| Crystal | Case | Functional | Remark | Result |
|---|---|---|---|---|
| CH₃C(CH₂)OH* on Al-terminated RuAl(100) | - | rev-vdW-DF2 | this method missed its lab check | Ead (negative = bound) -1.35 eV; ΔEf (vs. CH₄(g), H₂O(g), H₂(g)) 1.99 eV |
| adsorbed CH₃CH(CH₃)CHC(CH₃)CH₃ on Ru(0001) | - | rev-vdW-DF2 | this method missed its lab check | Ead (negative = bound) -1.35 eV; E_f (vs. CH₄(g), H₂(g)) 3.72 eV |
| O₂ on Cl-precovered Rh(111) (4.0 Cl/nm²) | periodic surface cell of 1.01 square nanometres | optB88-vdW//rev-vdW-DF2 | the same calculation in rev-vdW-DF2 missed its lab check on clean surfaces | Ead (negative = bound) -1.59 eV |
| C₂H₆* on Si-terminated CoSi₂(111) | - | optB88-vdW//rev-vdW-DF2 | the same calculation in rev-vdW-DF2 missed its lab check | Ead (negative = bound) -0.26 eV; E_f (vs. CH₄(g), H₂(g)) 0.46 eV |
| cod adsorbed on Ir(111) | cod: 1,5-cyclooctadiene | rev-vdW-DF2 | this method missed its lab check | Ead (negative = bound) -2.07 eV; E_f (vs. CH₄(g), H₂(g)) 6.11 eV |
| tricarbonyl(1,3-cyclohexadiene)ruthenium adsorbed on amorphous Al2O3 with 7.2 OH per nm² | coverage 0.90 per nm², intact | HSE06-D3//r²SCAN+rVV10 | not checked against measurements; one small patch, and a learned potential made the glass; the surface is metastable, as it has a lower form | energy of adsorption, negative when adsorption is favorable -0.99 eV |
| atomic H on the hydroxylated monoclinic HfO₂(001) surface carrying 7.6 bridging OH groups per nm² | surface coverage 0.95 /nm² | RPBE-D3//r²SCAN+rVV10 | not checked against measurements | energy of adsorption, negative when adsorption is favorable -0.45 eV; adsorption energy relative to ½ H₂ 1.84 eV |
| tmeda adsorbed on Ni/Si-terminated NiSi(010) (axes b < a < c) | tmeda: tetramethylethylenediamine | optB88-vdW//rev-vdW-DF2 | the same calculation in rev-vdW-DF2 missed its lab check | Ead (negative = bound) -1.57 eV; ΔEf (vs. CH₄(g), NH₃(g), H₂(g)) 4.14 eV |
| adsorbed AlCl₃ on a dried amorphous SiO₂ surface having strained, exposed Si atoms and 1.4 free OH groups per nm² | adsorbed as the whole molecule, 0.69 per square nanometre | ωB97M-V//r²SCAN+rVV10 | the same calculation in r2SCAN+rVV10 missed its lab check; one small patch, and a learned potential made the glass; counts from the monomer, though the vapour can be largely dimers; the surface is metastable, as it has a lower form; at best metastable, as a reacted form is lower in r2SCAN+rVV10 | energy of adsorption, negative when adsorption is favorable -1.61 eV |
| (3-aminopropyl)triethoxysilane adsorbed on Si(100)-(2×1), with one H on each dimer atom | coverage 0.42 per nm², intact | RPBE-D3//r²SCAN+rVV10 | not checked against measurements | energy of adsorption, negative when adsorption is favorable -0.61 eV |
| H₂O₂ on rutile-phase SnO₂(110) bearing 4.7 singly coordinated OH and 4.7 bridging OH per nm² | adsorbed as the whole molecule, 0.78 per square nanometre | rev-vdW-DF2//r²SCAN+rVV10 | not checked against measurements; depends on the slab's thickness | energy of adsorption, negative when adsorption is favorable -0.61 eV |
| CpH adsorbed on Si-terminated TiSi(210) (axes b < c < a) | - | r²SCAN+rVV10//rev-vdW-DF2 | the same calculation in rev-vdW-DF2 missed its lab check | Ead (negative = bound) -0.99 eV; E_f (vs. CH₄(g), H₂(g)) 5.77 eV |
| CH₃CHCH₂ on the Si-terminated (111) surface of C54-phase TiSi₂ | - | rev-vdW-DF2 | this method missed its lab check | Ead (negative = bound) -0.76 eV; E_f (vs. CH₄(g), H₂(g)) 2.07 eV |
| SiH₃F adsorbed on CoSi(100) exposing both Co and Si atoms | - | RPBE//rev-vdW-DF2 | the same calculation in rev-vdW-DF2 missed its lab check; some starts fell apart, so it may be short-lived | Ead (negative = bound) -0.62 eV; ΔEf (vs. HF(g), SiH₄(g), H₂(g)) -1.60 eV |
| W(CO)6 adsorbed on bare Mo(110) | coverage 0.89 per nm², intact | vdW-DF2 | the same calculation in r2SCAN+rVV10 missed its lab check; partly dissociated, with a bond stretched by over 18% | energy of adsorption, negative when adsorption is favorable -2.16 eV |
| C₂H₄ adsorbed on TiN(111) with a full monolayer of NH at the next N lattice sites | adsorbed as the whole molecule, 1.08 per square nanometre | r²SCAN+rVV10 | not checked against measurements; an idealized termination | energy of adsorption, negative when adsorption is favorable -0.22 eV |
| Hf(NEt2)4 adsorbed on 4H-SiC(0001), with one OH on each top Si atom | adsorbed as the whole molecule, 0.56 per square nanometre | r²SCAN+rVV10 | not checked against measurements; an idealized termination | energy of adsorption, negative when adsorption is favorable -0.96 eV |
| aniline adsorbed on β-Si3N4(0001) with 6.0 F and 6.0 NH per nm² | adsorbed as the whole molecule, 0.67 per square nanometre | CCSD(T)-corrected RPA+rSE//r²SCAN+rVV10 | not checked against measurements | energy of adsorption, negative when adsorption is favorable -0.58 eV |
| clean c-TaN(100) substrate, distorted, after SiH₂I₂ adsorption | adsorbed as the whole molecule, 0.65 per square nanometre | rev-vdW-DF2 | the same calculation in r2SCAN+rVV10 missed its lab check; may include a relaxation of the slab itself; the thin slab distorts; the surface is metastable, as it has a lower form; at best metastable, as a reacted form is lower in r2SCAN+rVV10 | energy of adsorption, negative when adsorption is favorable -2.32 eV |
| SiBr2I2 adsorbed on Si-terminated NbSi2(10-12) | - | r²SCAN+rVV10//rev-vdW-DF2 | the same calculation in rev-vdW-DF2 missed its lab check | Ead (negative = bound) -0.74 eV; ΔEf [HBr(g)/SiH₄(g)/HI(g)/H₂(g) reference] -3.67 eV |
| benzotriazole adsorbed on bare Ge(100), with buckled dimers (p(2×2)) | coverage 0.78 per nm², intact | rev-vdW-DF2//r²SCAN+rVV10 | the same calculation in r2SCAN+rVV10 missed its lab check | energy of adsorption, negative when adsorption is favorable -1.19 eV |
| Si₀.₅Ge₀.₅(100)-(2×1) with Cl-capped dimers (one Cl per dimer atom) and adsorbed TiCl₄ | adsorbed as the whole molecule, 0.82 per square nanometre | rev-vdW-DF2//r²SCAN+rVV10 | not checked against measurements; one random arrangement of the alloy | energy of adsorption, negative when adsorption is favorable -0.27 eV |
| Al(C₂H₅)Cl₂ adsorbed on CoAl(110) exposing both Al and Co atoms | - | optB88-vdW//rev-vdW-DF2 | the same calculation in rev-vdW-DF2 missed its lab check; some starts fell apart, so it may be short-lived | Ead (negative = bound) -1.88 eV; formation energy relative to Al(s), CH₄(g), HCl(g) and H₂(g) -2.89 eV |
| Hf(NMe2)4 adsorbed on hydroxylated β-Ga2O3(010), with 5.8 terminal OH and 5.8 bridging OH per nm² | adsorbed as the whole molecule, 0.73 per square nanometre | r²SCAN+rVV10 | not checked against measurements; at best metastable, as a reacted form is lower in r2SCAN+rVV10 | energy of adsorption, negative when adsorption is favorable -1.81 eV |